Simulation summary

formula & space group & case & theory & remark & result \\
\hline
Al3Hf & I4/mmm & Al on Hf's site paired with one Hf vacancy, D022 structure & RPBE + transition-state theory with r2SCAN vibrations & the same calculation in r2SCAN missed its lab check on diffusion in compounds; its lowest form is 2 × Hf vacancy plus Al interstitial & log10 of the basal-plane defect diffusion coefficient in cm²/s at 300 °C -25.9 \\
hafnium monosilicide & #62 & Hf$_\text{i}$ & r2SCAN + transition-state theory with r2SCAN vibrations & this method missed its lab check on diffusion in compounds; its lowest form is Hf on Si's site plus Si interstitial; a lower path may exist & lg D of the migrating defect in the [010] direction (b axis), D in cm² s⁻¹, 300 °C -18.0 \\
the Al adatom on Al-terminated D022 Al3Ta(101) & - & ideal cut, lowest-energy termination & r2SCAN + transition-state theory with r2SCAN vibrations & this method missed its lab check on pure metals' adatoms; this ideal face wouldn't be stable in equilibrium & log₁₀(D$_⊥$ / cm² s⁻¹) of the defect at 300 °C, perpendicular to [010] -12.7 \\
Pt2Al3 & P-3m1 & interstitial Pt & RPBE + transition-state theory with r2SCAN vibrations & the same calculation in r2SCAN missed its lab check on diffusion in compounds & log10 of the basal-plane defect diffusion coefficient in cm²/s at 300 °C -18.7 \\
Si adatom on C40 NbSi$_2$(11-20) (Nb/Si-terminated) & - & ideal cut, lowest-energy termination & r2SCAN + transition-state theory with r2SCAN vibrations & this method missed its lab check on pure metals' adatoms; this ideal face wouldn't be stable in equilibrium & log₁₀(D$_⊥$ / cm² s⁻¹) of the defect at 300 °C, perpendicular to [001] -12.4 \\
nickel monosilicide & #62 & Ni on Si's site paired with one Si vacancy & r2SCAN + transition-state theory with r2SCAN vibrations & this method missed its lab check on diffusion in compounds; its lowest form is Ni vacancy plus 2 × Ni on Si's site; uses lower magnetic states in which it wasn't relaxed & lg D of the migrating defect in the [010] direction (b axis), D in cm² s⁻¹, 300 °C -9.3 \\
TaSi2 & P6222 & Ta on Si's site paired with one Si vacancy & RPBE + transition-state theory with r2SCAN vibrations & the same calculation in r2SCAN missed its lab check on diffusion in compounds & lg D of the migrating defect in the [001] direction (c axis), D in cm² s⁻¹, 300 °C -16.1 \\
isolated Rh adatom on B20-phase RhSi(100) with mixed Rh/Si termination & - & ideal cut, lowest-energy termination & r2SCAN + transition-state theory with r2SCAN vibrations & this method missed its lab check on pure metals' adatoms; a lower path may exist & common logarithm of the diffusion constant of an individual defect in cm² s⁻¹ at 300 °C along the faster of two perpendicular surface axes -10.3; base-10 logarithm of the surface mass diffusivity δD in cm³/s for the stoichiometric crystal at 100 °C, along the faster of two orthogonal in-plane directions -39.5; base-10 logarithm of the surface mass diffusivity δD in cm³/s for the stoichiometric crystal at 300 °C, along the faster of two orthogonal in-plane directions -28.9; base-10 logarithm of the surface mass diffusivity δD in cm³/s for the stoichiometric crystal at 400 °C, along the faster of two orthogonal in-plane directions -26.0 \\
OsAl & Pm-3m & Os vacancy & RPBE + transition-state theory with r2SCAN vibrations & the same calculation in r2SCAN missed its lab check on diffusion in compounds; uses lower magnetic states in which it wasn't relaxed & base-10 logarithm of the defect diffusivity in cm²/s at 300 °C -26.4 \\
Au vacancy on Au-terminated fluorite AuAl2(100) & - & ideal cut, lowest-energy termination & RPBE + transition-state theory with r2SCAN vibrations & the same calculation in r2SCAN missed its lab check on pure metals' adatoms; its lowest form is 2 × Au vacancy plus Au on Al's site plus Al adatom; a lower path may exist; this ideal face wouldn't be stable in equilibrium & log10 of the single-defect diffusivity in cm² s⁻¹ at 300 °C -9.1; log10 of the surface-layer thickness–diffusivity product for mass transport (δD, cm^3 s^-1), 100 °C, at exact stoichiometry -20.8; log10 of the surface-layer thickness–diffusivity product for mass transport (δD, cm^3 s^-1), 300 °C, at exact stoichiometry -16.4; log10 of the surface-layer thickness–diffusivity product for mass transport (δD, cm^3 s^-1), 400 °C, at exact stoichiometry -15.1 \\
Si surface vacancy on CsCl-structured RuSi(210) with Si termination & - & ideal cut, lowest-energy termination & r2SCAN + transition-state theory with r2SCAN vibrations & this method missed its lab check on pure metals' adatoms; this ideal face wouldn't be stable in equilibrium & decimal logarithm of the defect diffusivity in cm²/s for surface migration along [001] at 300 °C -11.1; log10 of the surface diffusion coefficient for mass transport times layer thickness, δD_s in cm³/s, at 100 °C along [001] for the stoichiometric crystal -28.7; log10 of the surface diffusion coefficient for mass transport times layer thickness, δD_s in cm³/s, at 300 °C along [001] for the stoichiometric crystal -22.2; log10 of the surface diffusion coefficient for mass transport times layer thickness, δD_s in cm³/s, at 400 °C along [001] for the stoichiometric crystal -20.4 \\
NiAl & Pm-3m & Al vacancy & r2SCAN + transition-state theory with r2SCAN vibrations & this method missed its lab check on diffusion in compounds; its lowest form is Ni vacancy plus Ni on Al's site & base-10 logarithm of the defect diffusivity in cm²/s at 300 °C -19.9 \\
Ta2Si & I4/mcm & interstitial Si & RPBE + transition-state theory with r2SCAN vibrations & the same calculation in r2SCAN missed its lab check on diffusion in compounds & lg D of the migrating defect in the [001] direction (c axis), D in cm² s⁻¹, 300 °C -10.0 \\
titanium disilicide & #70 & Si$_\text{i}$, with a the shortest axis and c the longest & PBEsol + transition-state theory with r2SCAN vibrations & the same calculation in r2SCAN missed its lab check on diffusion in compounds & lg D of the migrating defect in the [010] direction (b axis), D in cm² s⁻¹, 300 °C -5.5 \\
vacant Al site on the Al-terminated (110) facet of CuAl in the C2/m structure & - & ideal cut, lowest-energy termination, cell with β = 125° & RPBE + transition-state theory with r2SCAN vibrations & the same calculation in r2SCAN missed its lab check on pure metals' adatoms; a lower form of the defect may exist; this ideal face wouldn't be stable in equilibrium; the path runs obliquely to this direction & log₁₀(D$_⊥$ / cm² s⁻¹) of the defect at 300 °C, perpendicular to [1-10] -7.1; log10 of the surface-layer thickness–diffusivity product for mass transport (δD, cm^3 s^-1), 100 °C, across [1-10], at exact stoichiometry -21.3; log10 of the surface-layer thickness–diffusivity product for mass transport (δD, cm^3 s^-1), 300 °C, across [1-10], at exact stoichiometry -17.0; log10 of the surface-layer thickness–diffusivity product for mass transport (δD, cm^3 s^-1), 400 °C, across [1-10], at exact stoichiometry -15.8 \\
Ru adatom on the (0001) surface of hcp Ru & - & ideal cut & PBEsol + transition-state theory with r2SCAN vibrations & the same calculation in r2SCAN missed its lab check & log10 of the single-defect diffusivity in cm² s⁻¹ at 300 °C -7.9; log10 of the surface-layer thickness times mass-transport surface diffusivity, δD_s, in cm³/s at 100 °C -39.2; log10 of the surface-layer thickness times mass-transport surface diffusivity, δD_s, in cm³/s at 300 °C -29.0; log10 of the surface-layer thickness times mass-transport surface diffusivity, δD_s, in cm³/s at 400 °C -26.2 \\
Pd$_2$Al$_3$ & #164 & Al$_\text{i}$ & RPBE + transition-state theory with r2SCAN vibrations & the same calculation in r2SCAN missed its lab check on diffusion in compounds & log10 of the basal-plane defect diffusion coefficient in cm²/s at 300 °C -8.3 \\
the Pt vacancy on Al/Pt-terminated fluorite PtAl2(110) & - & ideal cut & RPBE + transition-state theory with r2SCAN vibrations & the same calculation in r2SCAN missed its lab check on pure metals' adatoms; a lower path may exist; may not be converged with the cell's size; this ideal face wouldn't be stable in equilibrium & decimal logarithm of the defect diffusivity in cm²/s for surface migration along [-110] at 300 °C -14.6; log10 of the surface diffusion coefficient for mass transport times layer thickness, δD_s in cm³/s, at 100 °C along [-110] for the stoichiometric crystal -40.3; log10 of the surface diffusion coefficient for mass transport times layer thickness, δD_s in cm³/s, at 300 °C along [-110] for the stoichiometric crystal -29.3; log10 of the surface diffusion coefficient for mass transport times layer thickness, δD_s in cm³/s, at 400 °C along [-110] for the stoichiometric crystal -26.3 \\
Si atom adsorbed on the mixed Si–Ti termination of FeB-type TiSi(010) & - & ideal cut & r2SCAN + transition-state theory with r2SCAN vibrations & this method missed its lab check on pure metals' adatoms; this ideal face wouldn't be stable in equilibrium & decimal logarithm of the defect diffusivity in cm²/s for surface migration along [001] at 300 °C -17.6 \\
Al8Mo3 & C2/m & Al on Mo's site paired with one Mo vacancy, cell with β = 101° & r2SCAN + transition-state theory with r2SCAN vibrations & this method missed its lab check on diffusion in compounds; a lower path may exist; uses lower magnetic states in which it wasn't relaxed & lg D of the migrating defect in the [010] direction (b axis), D in cm² s⁻¹, 300 °C -36.6 \\
Sc monovacancy on the mixed Al–Sc termination of L1_2-type Al$_3$Sc(100) & - & ideal cut, lowest-energy termination & r2SCAN + transition-state theory with r2SCAN vibrations & this method missed its lab check on pure metals' adatoms; uses lower magnetic states in which it wasn't relaxed & log10 of the single-defect diffusivity in cm² s⁻¹ at 300 °C -21.1; log10 of the surface-layer thickness–diffusivity product for mass transport (δD, cm^3 s^-1), 100 °C, at exact stoichiometry -47.6; log10 of the surface-layer thickness–diffusivity product for mass transport (δD, cm^3 s^-1), 300 °C, at exact stoichiometry -33.5; log10 of the surface-layer thickness–diffusivity product for mass transport (δD, cm^3 s^-1), 400 °C, at exact stoichiometry -29.5 \\
Ru$_2$Al$_3$ & #139 & Al on Ru's site paired with one Ru vacancy & RPBE + transition-state theory with r2SCAN vibrations & the same calculation in r2SCAN missed its lab check on diffusion in compounds; uses lower magnetic states in which it wasn't relaxed & log10 of the basal-plane defect diffusion coefficient in cm²/s at 300 °C -23.1 \\
calcium monosilicide & #63 & Ca-Si divacancy & r2SCAN + transition-state theory with r2SCAN vibrations & this method missed its lab check on diffusion in compounds; a lower path may exist; uses lower magnetic states in which it wasn't relaxed & lg D of the migrating defect in the [010] direction (b axis), D in cm² s⁻¹, 300 °C -21.6 \\
the Si vacancy on Si-terminated ThSi2-type LaSi2(112) & - & ideal cut, lowest-energy termination & RPBE + transition-state theory with r2SCAN vibrations & the same calculation in r2SCAN missed its lab check on pure metals' adatoms; this ideal face wouldn't be stable in equilibrium & log₁₀(D$_⊥$ / cm² s⁻¹) of the defect at 300 °C, perpendicular to [-110] -11.0; log10 of the surface-layer thickness–diffusivity product for mass transport (δD, cm^3 s^-1), 100 °C, across [-110], at exact stoichiometry -35.9; log10 of the surface-layer thickness–diffusivity product for mass transport (δD, cm^3 s^-1), 300 °C, across [-110], at exact stoichiometry -26.5; log10 of the surface-layer thickness–diffusivity product for mass transport (δD, cm^3 s^-1), 400 °C, across [-110], at exact stoichiometry -23.9 \\
the Si vacancy on Hf/Si-terminated C49 HfSi2(001) & - & ideal cut & PBEsol + transition-state theory with r2SCAN vibrations & the same calculation in r2SCAN missed its lab check on pure metals' adatoms; this ideal face wouldn't be stable in equilibrium & log₁₀(D$_⊥$ / cm² s⁻¹) of the defect at 300 °C, perpendicular to [100] -21.7; log10 of the surface-layer thickness–diffusivity product for mass transport (δD, cm^3 s^-1), 100 °C, across [100], at exact stoichiometry -55.2; log10 of the surface-layer thickness–diffusivity product for mass transport (δD, cm^3 s^-1), 300 °C, across [100], at exact stoichiometry -39.0; log10 of the surface-layer thickness–diffusivity product for mass transport (δD, cm^3 s^-1), 400 °C, across [100], at exact stoichiometry -34.5 \\
ZrAl & #63 & V$_\text{Zr}$ & PBEsol + transition-state theory with r2SCAN vibrations & the same calculation in r2SCAN missed its lab check on diffusion in compounds; its lowest form is Al vacancy plus Al on Zr's site & lg D of the migrating defect in the [001] direction (c axis), D in cm² s⁻¹, 300 °C -16.7 \\
Si surface vacancy on CrB-structured ZrSi(010) with Si termination & - & ideal cut, lowest-energy termination & RPBE + transition-state theory with r2SCAN vibrations & the same calculation in r2SCAN missed its lab check on pure metals' adatoms & decimal logarithm of the defect diffusivity in cm²/s for surface migration along [001] at 300 °C -18.7; log10 of the surface diffusion coefficient for mass transport times layer thickness, δD_s in cm³/s, at 100 °C along [001] for the stoichiometric crystal -54.8; log10 of the surface diffusion coefficient for mass transport times layer thickness, δD_s in cm³/s, at 300 °C along [001] for the stoichiometric crystal -39.1; log10 of the surface diffusion coefficient for mass transport times layer thickness, δD_s in cm³/s, at 400 °C along [001] for the stoichiometric crystal -34.8 \\
Al3Ti & I4/mmm & interstitial Al, D022 structure & RPBE + transition-state theory with r2SCAN vibrations & the same calculation in r2SCAN missed its lab check on diffusion in compounds & lg D of the migrating defect in the [001] direction (c axis), D in cm² s⁻¹, 300 °C -13.6 \\
isolated surface vacancy on fcc-Rh(100) & - & ideal cut & PBEsol + transition-state theory with r2SCAN vibrations & the same calculation in r2SCAN missed its lab check on pure metals' adatoms & log10 of the single-defect diffusivity in cm² s⁻¹ at 300 °C -11.5; log10 of the surface-layer thickness times mass-transport surface diffusivity, δD_s, in cm³/s at 100 °C -34.8; log10 of the surface-layer thickness times mass-transport surface diffusivity, δD_s, in cm³/s at 300 °C -25.7; log10 of the surface-layer thickness times mass-transport surface diffusivity, δD_s, in cm³/s at 400 °C -23.2 \\
dipalladium silicide & #189 & Pd$_\text{i}$ & PBEsol + transition-state theory with r2SCAN vibrations & the same calculation in r2SCAN missed its lab check on diffusion in compounds; the vibrations may not be converged with the k-points; the crystal distorts easily, so it may depend on the cell; may be far off, as the crystal is nearly unstable; an unusually small prefactor, for which the harmonic approximation is untested & lg D of the migrating defect in the [001] direction (c axis), D in cm² s⁻¹, 300 °C -15.6 \\
the Al vacancy on Al-terminated I4/mmm Al4Ca(101) & - & ideal cut, lowest-energy termination & r2SCAN + transition-state theory with r2SCAN vibrations & this method missed its lab check on pure metals' adatoms; this ideal face wouldn't be stable in equilibrium & log₁₀(D$_⊥$ / cm² s⁻¹) of the defect at 300 °C, perpendicular to [010] -6.3; log10 of the surface-layer thickness–diffusivity product for mass transport (δD, cm^3 s^-1), 100 °C, across [010], at exact stoichiometry -21.3; log10 of the surface-layer thickness–diffusivity product for mass transport (δD, cm^3 s^-1), 300 °C, across [010], at exact stoichiometry -16.4; log10 of the surface-layer thickness–diffusivity product for mass transport (δD, cm^3 s^-1), 400 °C, across [010], at exact stoichiometry -15.0 \\
palladium monosilicide & #62 & Pd-Si divacancy & r2SCAN + transition-state theory with r2SCAN vibrations & this method missed its lab check on diffusion in compounds; a lower path may exist & lg D of the migrating defect in the [100] direction (a axis), D in cm² s⁻¹, 300 °C -10.2 \\